- clean Cu(111), Si atom (bonded to 3 O and C) of intact adsorbed (3-aminopropyl)triethoxysilane, coverage 0.67 per nm²: PBEsol ΔSCF on r2SCAN+rVV10 geometries (remark: not checked against measurements; the hole is probably overscreened in this small cell) core-level Si 2p3/2 binding-energy shift (relative to Si bonded to 3 O and C in gaseous APTES, after adding the adsorbate-free surface's work function) -0.11 eV